Relaxed structures from a DFT study of As on Al's site at the As core of the 30° Shockley partial in AlAs (F-43m)

They can include metastable forms and reference structures, such as a clean host or a free molecule. Learned potentials proposed many of the starting structures, and made any amorphous part.

The host after the guest has left (288 Al and 288 As atoms), relaxed in r2SCAN:
576
Lattice="21.4726 -19.6914 0.9582 20.3661 19.6914 -0.876 0 0 16.0645" pbc="T T T"
As 12.51 9.401 -0.377
Al 14.843 10.218 -0.262
Al 28.774 10.247 -0.311
As 17.215 6.134 -0.21
As 24.187 6.137 -0.168
Al 19.536 6.95 -0.172
Al 26.491 6.966 -0.214
As 19.514 9.409 -0.189
As 26.468 9.413 -0.228
Al 21.834 10.228 -0.179
As 14.869 12.69 -0.243
Al 17.204 13.502 -0.164
Al 24.157 13.51 -0.172
As 21.949 2.857 -0.087
Al 24.247 3.684 -0.101
As 21.839 12.685 -0.148
As 17.258 15.966 -0.083
As 24.182 15.965 -0.096
Al 19.593 16.801 -0.051
Al 15.215 0.394 0.01
Al 22.092 0.402 0.037
Al 26.89 -2.88 0.248
Al 13.015 -2.919 0.255
As 29.336 -6.968 0.391
As 31.689 -3.623 0.404
Al 10.755 -6.303 0.46
Al 31.665 -6.118 0.486
As 10.781 -3.9 0.466
As 8.408 -7.01 0.598
Al 6.128 -2.884 0.728
Al 34.043 -2.829 0.811
As 6.177 -0.423 0.932
As 41.205 -0.424 1.048
Al 3.929 0.428 0.976
Al 38.926 0.418 1.099
As 34.178 -0.368 1.163
As 4.234 2.879 1.211
Al 6.613 3.642 1.298
As 6.657 6.118 1.383
Al 34.541 3.77 1.476
As 34.587 6.209 1.519
Al 9.004 6.907 1.548
As 32.233 3.03 1.648
Al 11.344 10.242 1.609
As 11.441 2.796 1.653
As 13.706 6.125 1.703
Al 29.944 7.029 1.675
As 29.942 9.462 1.682
As 9.601 -0.634 1.772
Al 13.759 3.657 1.774
As 20.71 6.136 1.844
As 27.659 6.153 1.786
Al 16.033 6.944 1.784
Al 23.022 6.956 1.84
As 16.02 9.409 1.757
As 22.996 9.411 1.825
Al 18.347 10.224 1.816
Al 25.31 10.234 1.789
As 18.362 12.686 1.845
As 25.308 12.684 1.819
As 18.466 2.862 1.888
As 25.413 2.86 1.914
Al 20.775 3.679 1.909
Al 27.703 3.701 1.864
Al 20.687 13.508 1.868
As 20.728 15.967 1.946
Al 23.051 16.805 1.931
As 30.073 -0.437 1.981
Al 11.804 0.366 2.002
Al 18.633 0.408 2.037
As 16.348 -0.421 2.053
As 23.25 -0.424 2.066
Al 25.541 0.406 2.052
As 18.742 -16.815 2.193
Al 21.067 -15.982 2.163
As 21.138 -13.523 2.241
As 21.081 -3.693 2.187
Al 16.451 -2.875 2.191
Al 23.392 -2.88 2.195
Al 16.534 -12.678 2.305
Al 23.467 -12.707 2.256
As 16.534 -10.229 2.333
As 23.488 -10.246 2.282
Al 18.849 -9.416 2.285
Al 25.819 -9.443 2.332
As 18.826 -6.962 2.27
As 25.809 -6.979 2.302
Al 14.196 -6.167 2.331
Al 21.14 -6.15 2.253
As 14.164 -3.717 2.271
As 28.09 -3.702 2.287
Al 30.406 -2.852 2.332
Al 32.202 0.677 2.302
Al 28.134 -6.166 2.375
Al 9.596 -3.021 2.42
As 30.495 -10.296 2.467
Al 11.908 -9.465 2.453
As 11.909 -7.041 2.467
As 32.838 -6.962 2.52
Al 7.255 -6.185 2.624
Al 35.18 -6.172 2.715
As 7.265 -3.742 2.694
As 35.236 -3.702 2.794
Al 37.593 -2.891 2.894
Al 7.55 0.331 2.897
As 2.773 -0.423 2.951
Al 0.508 0.423 3.001
As 37.797 -0.433 3.095
Al 35.51 0.386 3.164
As 7.831 2.784 3.292
As 35.662 2.859 3.429
Al 33.432 7.029 3.546
Al 10.201 3.565 3.61
As 10.183 6.061 3.582
As 12.514 9.406 3.638
Al 31.136 3.846 3.692
As 31.106 6.272 3.673
Al 12.508 6.923 3.688
Al 28.778 10.264 3.706
As 14.961 2.856 3.82
As 17.217 6.138 3.808
As 24.19 6.14 3.85
Al 19.537 6.952 3.845
Al 26.495 6.974 3.798
As 19.516 9.412 3.827
As 26.472 9.423 3.788
Al 14.847 10.221 3.755
Al 21.837 10.232 3.836
As 14.871 12.692 3.774
Al 24.163 13.518 3.84
As 21.947 2.859 3.932
As 28.89 2.868 3.851
Al 17.276 3.677 3.876
Al 24.247 3.685 3.914
As 21.844 12.69 3.867
Al 17.207 13.504 3.856
As 17.263 15.967 3.941
As 24.199 15.972 3.91
Al 15.155 0.401 4.03
Al 28.994 0.397 4.025
Al 19.601 16.802 3.972
As 12.88 -0.436 4.08
As 19.785 -0.415 4.07
As 26.703 -0.423 4.08
Al 22.083 0.404 4.061
As 22.211 -16.809 4.159
Al 17.603 -15.984 4.217
Al 24.554 -15.986 4.179
As 17.603 -3.687 4.215
As 24.577 -3.7 4.222
Al 19.907 -2.87 4.184
As 17.672 -13.525 4.293
As 24.625 -13.523 4.262
Al 19.991 -12.701 4.259
Al 26.971 -12.734 4.337
As 26.997 -10.259 4.35
As 20.005 -10.242 4.288
Al 22.327 -9.428 4.288
As 15.351 -6.96 4.344
As 22.31 -6.968 4.268
Al 24.632 -6.16 4.296
Al 17.659 -6.141 4.278
Al 12.981 -2.89 4.26
Al 26.892 -2.876 4.262
Al 15.375 -9.407 4.351
As 29.343 -6.962 4.402
As 10.717 -3.772 4.45
As 31.702 -3.599 4.394
As 13.065 -10.226 4.458
Al 29.332 -9.447 4.452
Al 10.734 -6.2 4.462
Al 31.67 -6.1 4.492
As 8.411 -6.99 4.612
Al 6.149 -2.868 4.736
Al 34.082 -2.868 4.804
As 6.231 -0.409 4.862
Al 3.968 0.421 4.945
Al 32.286 0.678 4.903
As 41.224 -0.424 5.092
Al 38.942 0.415 5.133
As 34.419 -0.449 5.204
As 4.248 2.875 5.214
Al 6.632 3.628 5.293
As 6.664 6.11 5.384
Al 34.576 3.779 5.455
As 34.602 6.216 5.521
Al 9.007 6.908 5.559
Al 11.344 10.244 5.623
As 9.456 -0.553 5.736
As 11.435 2.804 5.681
As 32.291 3.008 5.663
As 13.706 6.128 5.721
Al 29.947 7.045 5.693
As 29.94 9.481 5.707
Al 13.747 3.66 5.796
Al 27.71 3.706 5.836
As 27.662 6.161 5.799
Al 16.032 6.946 5.801
As 16.023 9.412 5.775
As 22.997 9.413 5.842
Al 18.35 10.226 5.832
Al 25.31 10.24 5.805
As 25.308 12.689 5.834
As 18.458 2.863 5.907
As 25.42 2.864 5.927
Al 20.769 3.679 5.926
As 20.709 6.137 5.862
Al 23.021 6.958 5.855
As 18.37 12.689 5.863
Al 20.697 13.513 5.884
Al 23.081 16.811 5.945
As 30.304 -0.358 6.03
As 20.75 15.973 5.964
As 16.293 -0.41 6.08
As 23.256 -0.421 6.085
Al 11.635 0.352 6.053
Al 18.594 0.408 6.057
Al 25.549 0.41 6.067
As 18.748 -16.815 6.205
Al 21.073 -15.983 6.179
As 21.083 -3.69 6.203
Al 16.42 -2.864 6.211
Al 23.394 -2.877 6.211
As 21.144 -13.523 6.258
Al 16.545 -12.67 6.314
Al 23.473 -12.705 6.272
As 16.54 -10.223 6.346
As 23.496 -10.242 6.298
Al 18.854 -9.411 6.3
Al 25.827 -9.434 6.344
As 18.828 -6.958 6.284
As 25.823 -6.966 6.315
Al 21.142 -6.146 6.269
As 14.122 -3.686 6.292
As 28.126 -3.676 6.293
Al 30.446 -2.808 6.327
Al 14.174 -6.136 6.351
Al 28.151 -6.148 6.384
Al 9.544 -2.852 6.437
As 30.496 -10.295 6.481
Al 11.889 -9.399 6.471
As 11.867 -6.955 6.491
As 32.837 -6.958 6.53
Al 7.252 -6.171 6.638
Al 35.183 -6.185 6.737
As 7.264 -3.736 6.705
As 35.24 -3.717 6.819
Al 37.594 -2.894 6.918
Al 7.545 0.371 6.87
As 2.854 -0.416 6.97
Al 0.568 0.417 7.027
As 37.808 -0.433 7.142
Al 35.551 0.45 7.179
As 7.809 2.818 7.317
As 35.687 2.898 7.436
Al 33.437 7.031 7.538
Al 10.182 3.579 7.62
Al 31.114 3.802 7.65
As 10.179 6.072 7.601
As 31.121 6.235 7.677
Al 12.507 6.925 7.706
As 12.514 9.409 7.654
Al 28.777 10.28 7.727
As 14.947 2.856 7.84
As 17.212 6.136 7.826
Al 26.494 6.978 7.808
As 19.517 9.412 7.844
As 26.473 9.429 7.804
Al 14.848 10.218 7.774
As 14.875 12.689 7.796
As 21.947 2.86 7.945
As 28.866 2.897 7.859
Al 17.266 3.674 7.895
Al 24.248 3.689 7.922
As 24.19 6.144 7.865
Al 19.533 6.952 7.861
Al 21.837 10.235 7.853
As 21.85 12.694 7.885
Al 17.211 13.502 7.873
Al 24.171 13.523 7.859
As 24.215 15.98 7.935
Al 29.046 0.454 7.977
As 17.271 15.966 7.959
Al 19.613 16.801 7.988
As 12.782 -0.419 8.132
As 19.78 -0.415 8.073
As 26.764 -0.416 8.079
Al 15.083 0.401 8.068
Al 22.079 0.405 8.07
As 22.225 -16.811 8.173
Al 17.635 -15.972 8.233
Al 24.568 -15.993 8.187
As 17.595 -3.687 8.221
As 24.594 -3.692 8.234
Al 19.9 -2.87 8.195
As 17.682 -13.516 8.306
As 24.632 -13.528 8.276
Al 20.001 -12.696 8.274
Al 26.975 -12.732 8.339
As 20.013 -10.238 8.302
Al 22.334 -9.423 8.302
As 15.344 -6.957 8.348
As 22.319 -6.963 8.281
Al 24.641 -6.154 8.308
Al 17.655 -6.14 8.287
Al 12.936 -2.865 8.296
Al 26.914 -2.875 8.266
As 26.998 -10.258 8.36
Al 15.373 -9.405 8.359
As 29.341 -6.963 8.417
As 31.687 -3.615 8.407
As 13.059 -10.219 8.453
Al 29.332 -9.449 8.466
Al 10.693 -6.099 8.502
Al 31.668 -6.116 8.508
As 10.633 -3.643 8.509
As 8.402 -6.972 8.635
Al 6.176 -2.877 8.754
Al 34.05 -2.905 8.811
As 6.358 -0.42 8.892
Al 4.064 0.413 8.976
As 34.32 -0.432 9.135
As 41.246 -0.426 9.106
Al 38.965 0.419 9.155
As 4.253 2.875 9.232
Al 6.615 3.67 9.303
As 6.659 6.141 9.4
Al 34.606 3.788 9.463
As 34.597 6.219 9.525
Al 32.256 0.672 9.555
Al 9.006 6.916 9.579
Al 11.346 10.243 9.641
As 11.403 2.789 9.696
As 32.279 3.047 9.675
As 13.697 6.116 9.74
Al 29.953 7.026 9.697
As 29.943 9.464 9.714
Al 13.727 3.643 9.816
As 27.661 6.165 9.813
Al 16.025 6.939 9.82
As 16.019 9.407 9.795
Al 18.348 10.224 9.849
Al 25.309 10.242 9.821
As 18.456 2.861 9.921
As 25.414 2.863 9.938
Al 20.767 3.679 9.938
Al 27.693 3.717 9.859
As 20.707 6.137 9.876
Al 23.019 6.96 9.869
As 22.996 9.414 9.857
As 18.369 12.687 9.881
As 25.311 12.692 9.856
Al 20.697 13.512 9.901
As 20.751 15.972 9.983
Al 23.082 16.813 9.964
As 16.299 -0.417 10.075
As 23.275 -0.421 10.084
As 30.194 -0.41 10.083
Al 18.595 0.405 10.058
Al 25.571 0.411 10.064
As 18.761 -16.812 10.226
Al 21.088 -15.984 10.195
As 21.088 -3.69 10.21
Al 16.415 -2.87 10.219
Al 23.401 -2.877 10.22
Al 11.59 0.347 10.165
As 21.149 -13.524 10.274
Al 16.548 -12.672 10.325
Al 23.478 -12.707 10.286
As 23.497 -10.243 10.313
Al 18.855 -9.413 10.311
As 18.83 -6.96 10.292
As 25.821 -6.97 10.331
Al 21.144 -6.146 10.28
As 14.118 -3.697 10.296
As 28.117 -3.684 10.315
As 16.539 -10.225 10.353
Al 25.828 -9.438 10.359
Al 28.149 -6.159 10.403
Al 14.174 -6.144 10.36
Al 30.45 -2.877 10.368
As 30.496 -10.288 10.499
Al 11.889 -9.406 10.468
As 11.865 -6.961 10.479
As 32.837 -6.959 10.55
Al 9.562 -2.844 10.63
Al 7.255 -6.165 10.667
As 7.271 -3.728 10.746
Al 35.18 -6.179 10.752
As 35.228 -3.702 10.833
Al 37.588 -2.896 10.927
As 2.871 -0.413 10.974
Al 0.577 0.416 11.039
Al 7.491 0.401 10.961
As 37.756 -0.428 11.131
Al 35.496 0.465 11.183
As 9.648 -0.525 11.279
As 7.769 2.853 11.327
As 35.674 2.905 11.458
Al 10.154 3.567 11.633
As 10.173 6.065 11.62
Al 33.441 7.017 11.554
Al 31.084 3.805 11.707
As 31.119 6.231 11.694
Al 12.5 6.918 11.723
As 12.511 9.404 11.672
Al 28.777 10.258 11.738
As 17.212 6.132 11.842
Al 26.489 6.975 11.825
As 26.47 9.423 11.819
Al 14.843 10.221 11.79
As 14.868 12.696 11.813
As 14.952 2.842 11.854
As 28.843 2.897 11.881
Al 17.267 3.672 11.911
Al 24.241 3.688 11.936
As 24.187 6.141 11.877
Al 19.533 6.949 11.878
As 19.515 9.409 11.86
Al 21.835 10.231 11.869
As 21.845 12.689 11.902
Al 17.205 13.505 11.888
Al 24.164 13.517 11.878
As 21.945 2.858 11.955
As 17.259 15.971 11.974
As 24.202 15.974 11.958
Al 19.6 16.803 12
As 19.791 -0.418 12.07
As 26.731 -0.425 12.102
Al 15.169 0.388 12.099
Al 22.085 0.403 12.068
Al 28.995 0.461 12.062
As 22.226 -16.813 12.195
Al 17.634 -15.972 12.249
Al 24.567 -15.994 12.206
As 17.604 -3.694 12.224
As 24.587 -3.697 12.25
Al 19.907 -2.873 12.203
As 12.898 -0.444 12.166
As 17.676 -13.516 12.323
As 24.631 -13.529 12.293
Al 19.999 -12.698 12.289
As 20.009 -10.24 12.316
Al 22.331 -9.426 12.317
As 22.314 -6.966 12.296
Al 24.638 -6.16 12.326
Al 17.659 -6.147 12.297
Al 12.978 -2.892 12.328
Al 26.906 -2.884 12.292
Al 26.97 -12.726 12.361
As 26.994 -10.254 12.381
As 13.063 -10.238 12.448
Al 15.376 -9.417 12.37
As 15.351 -6.971 12.353
As 29.337 -6.965 12.438
As 31.684 -3.626 12.445
Al 29.33 -9.45 12.485
Al 10.732 -6.204 12.54
Al 31.667 -6.128 12.532
As 10.71 -3.778 12.575
As 8.409 -6.996 12.651
Al 6.155 -2.875 12.778
Al 34.045 -2.897 12.84
As 6.272 -0.413 12.946
Al 4.001 0.419 13.023
As 41.209 -0.42 13.102
As 34.288 -0.419 13.16
Al 38.916 0.42 13.165
As 4.238 2.878 13.26
Al 6.6 3.675 13.328
As 6.653 6.142 13.425
Al 34.594 3.784 13.504
As 34.59 6.216 13.549
Al 9.003 6.914 13.595
Al 32.239 0.673 13.702
As 11.387 2.755 13.705
As 32.265 3.05 13.712
Al 29.945 7.02 13.72
As 29.942 9.453 13.727
Al 11.344 10.241 13.658
Al 13.724 3.619 13.827
As 13.69 6.098 13.754
As 27.652 6.162 13.828
Al 16.019 6.93 13.834
As 16.015 9.399 13.807
Al 25.306 10.228 13.838
As 18.468 2.86 13.934
Al 27.676 3.717 13.893
As 20.71 6.135 13.892
Al 23.021 6.954 13.887
As 22.993 9.408 13.874
Al 18.343 10.218 13.864
As 18.363 12.682 13.893
As 25.3 12.676 13.872
Al 20.689 13.507 13.916
As 25.399 2.86 13.952
Al 20.775 3.679 13.955
As 20.735 15.967 13.994
Al 23.06 16.808 13.98
As 16.378 -0.429 14.093
As 23.243 -0.427 14.095
As 30.164 -0.421 14.11
Al 11.6 0.31 14.135
Al 18.651 0.407 14.077
Al 25.529 0.407 14.083
As 18.745 -16.814 14.246
Al 21.076 -15.985 14.212
As 21.082 -3.694 14.225
Al 16.453 -2.883 14.236
Al 23.392 -2.881 14.237
As 21.141 -13.525 14.29
Al 16.542 -12.676 14.346
Al 23.472 -12.708 14.302
As 23.492 -10.245 14.33
Al 18.851 -9.416 14.327
As 18.825 -6.963 14.308
Al 21.14 -6.15 14.296
As 14.167 -3.728 14.311
As 28.107 -3.688 14.339
As 16.534 -10.229 14.371
Al 25.823 -9.441 14.38
As 25.815 -6.973 14.351
Al 14.199 -6.175 14.377
Al 28.143 -6.162 14.425
Al 30.44 -2.884 14.407
As 30.494 -10.291 14.517
Al 11.908 -9.474 14.486
As 11.912 -7.051 14.495
As 32.835 -6.962 14.571
Al 9.563 -3.024 14.637
Al 7.246 -6.201 14.677
Al 35.174 -6.167 14.772
As 7.24 -3.763 14.761
As 35.214 -3.688 14.864
Al 37.575 -2.889 14.945
As 2.81 -0.418 14.996
Al 0.533 0.42 15.044
Al 7.347 0.403 15.024
As 37.719 -0.42 15.151
As 9.536 -0.626 15.252
Al 35.439 0.455 15.273
As 7.773 2.835 15.345
As 35.656 2.902 15.495
As 10.172 6.058 15.634
Al 33.435 7.003 15.591
Al 10.17 3.563 15.652
As 31.107 6.235 15.711
Al 12.502 6.916 15.736
Al 31.075 3.808 15.756
As 14.965 2.844 15.864
As 28.83 2.89 15.893
Al 17.279 3.674 15.921
As 12.963 -0.466 16.094
As 19.802 -0.419 16.108
As 26.68 -0.427 16.104
Al 28.943 0.448 16.071
As 22.213 -16.811 16.211
Al 24.555 -15.987 16.228
Al 19.915 -2.874 16.227
Al 17.613 -15.974 16.271
As 17.668 -13.517 16.343
As 24.624 -13.525 16.312
Al 19.991 -12.699 16.306
As 20.002 -10.241 16.335
Al 22.325 -9.428 16.335
As 22.307 -6.968 16.314
Al 17.665 -6.15 16.321
Al 24.629 -6.162 16.344
As 17.615 -3.698 16.254
As 24.574 -3.701 16.267
Al 26.968 -12.733 16.389
As 26.993 -10.26 16.402
Al 15.377 -9.424 16.395
As 15.36 -6.978 16.383
As 13.068 -10.255 16.487
Al 29.328 -9.451 16.503
